Calculations on a Si self-interstitial in HfSi₂ in Cmcm with r²SCAN (remark: not checked against measurements) yield a migration volume along a of 3.4 Å3, a ν0 (Vineyard), a-axis hop of 3.3 THz and a magnitude of the imaginary frequency at the saddle point for migration along a of 4.1 THz.

Calculations on substitutional aluminum on an tantalum site in a-TaN (avg. over sites) with PBEsol on r2SCAN geometries (remark: not checked against measurements; a learned potential made the glass) yield a substitution energy relative to bulk Al and bulk Ta of 0.88 eV.

With LAK on r2SCAN geometries, we obtain for a hydroxyl's H at an O vacancy holding two H (charge +2) in amorphous InGaZnO4 of low density (5.53 g/cm³) (remark: such values missed their lab check, which had only other elements; a learned potential made the glass; some sites include a lasting rearrangement of the glass) a site-averaged ²H NMR quadrupolar coupling magnitude C_Q (8 sites) of 0.240 MHz, a lower end of the range of ²H C_Q magnitudes at 8 sites of 0.180 MHz, a ²H quadrupole coupling e²qQ/h (C_Q), largest magnitude among 8 sites of 0.287 MHz and a 1σ scatter of absolute ²H C_Q values over 8 sites of 0.041 MHz.

Calculations on an unsupported (110) thin film of fluorite-structured CeO₂ (Fm-3m) with 7 cation layers (no adsorbates) with PBEsol on r2SCAN+rVV10 geometries (remark: not checked against measurements) yield a surface energy σ (mean of both faces) of 1.16 J/m2, an energy relative to the bulk cubic (fluorite, Fm-3m) phase of 430.6 meV per cation and an unsigned vacuum potential jump ΔV_vac between opposite faces of 0.00 eV.

With HSE06 on r2SCAN+rVV10 geometries, we obtain for HfO₂ in the tetragonal P42/nmc phase with 6.25% aluminum and 6.25% tantalum substitution on the cation sublattice (zero stress, one Hf₂₈Al₂Ta₂O₆₄ special quasirandom structure (SQS)) (remark: the same calculation in r2SCAN+rVV10 missed its lab check; the tetragonal cell is distorted, and is tetragonal only on average) a relative energy with respect to the ferroelectric Pca2_1 phase of 14.4 meV per formula unit.

With ωB97M-V//ωB97X-D3(BJ), we obtain for removal of one neutral fluorine atom from gaseous WHF₅⁻ to leave WHF₄⁻ (remark: not checked against measurements) a fragmentation energy at 0 K of 5.02 eV.

With CCSD(T)//ωB97X-D3(BJ), we obtain for the dissociative attachment process e + BiBr₃ → Br + BiBr₂⁻ in the gas phase (remark: not checked against measurements) a thermochemical threshold at 0 K of -0.04 eV.

Calculations on a CuInP2S6-type monolayer of CuInP2S6 (at -4% biaxial strain, relaxed from a polar start, dipole pointing up) with r2SCAN+rVV10 (remark: not checked against measurements) yield an in-plane lattice parameter a of 5.843 Å, a thickness between the outermost atomic planes of 3.43 Å, a 2D sheet polarization normal to the plane (positive toward the top) of 4.170 pC/m, an electrostatic potential step ΔV (upper minus lower vacuum) of 0.471 V and a mean in-plane 2D stress (positive if tensile) of -5.13 N/m.

Calculations on the aqueous cleavage of the Ge-Ge bond of GeH3-GeH3 (a cluster model of germanium) by HF2⁻ (with 3 extra water molecules treated explicitly, 1 mol L⁻¹ etchant, direct pathway involving no adduct) with r2SCAN-D4/SMD//B3LYP-D4 (remark: this method missed its lab check; the change with temperature is unreliable; rough, as its top isn't a saddle; ωB97M-V's barriers for Ge and SiGe are far above those from measured etch rates) yield a log10 of the Eyring rate constant per bond (s⁻¹) at 80 °C and 1 M etchant of -10.3.

With r2SCAN+rVV10, we obtain for a 5-atom Al cluster on Ru(0001), with a full layer of H in fcc hollows (lowest-energy isomer identified, without surface reaction) (remark: this method missed its lab check; a larger cell may hold a lower, longer shape; rests on an intact structure that is metastable against reacting with the surface) an Eb/n relative to isolated adatoms (positive = attractive) of 0.52 eV, a single-atom removal energy, referenced to an isolated adatom on the surface of 0.63 eV, a ΔE per atom relative to bulk metal of 0.21 eV, an Eb = (E_slab + n E_atom − E_cluster/slab)/n of 3.53 eV and an energy required to break up into separate 3- and 2-atom clusters on the surface of 0.35 eV.

Calculations on an In atom (neighbours O at 2.12, 2.15, 2.16 and 2.26 Å; H at 1.77 Å; nearest metal Ga at 2.99 Å; 1.77 Å from the defect) at interstitial H (charge -1; as H on metal; nearest metals In at 1.8 Å, Ga at 1.9 Å, Ga at 3.2 Å, In at 3.3 Å and Ga at 3.7 Å) in a-InGaO (In:Ga = 1:2) with r²SCAN (remark: such values missed their lab check, which had only other elements; a learned potential made the glass; usually not the lowest form at this charge) yield a ¹¹⁵In nuclear quadrupole coupling constant (C_Q) of -211 MHz and a quadrupolar asymmetry parameter ηQ of 0.55.

Calculations on the reaction Mo(PhEt)2 → C16H19Mo* + H* (by C-H scission; Mo(PhEt)2 = bis(ethylbenzene)molybdenum) at a full inhibitor layer of aniline (bound by aniline → C6H6N* + ½ H2; 2.6 per nm²), less one molecule per cell, on Mo (110), bare (cell footprint 1.54 nm², gas pressure set to 10 Pa) with transition-state theory on r2SCAN+rVV10 (remark: not checked against measurements; a spectator ligand has slipped on or left its metal; a structure isn't fully relaxed; with estimated vibrations) yield a base-10 logarithm of the reactive sticking coefficient, 250 °C of 0.0.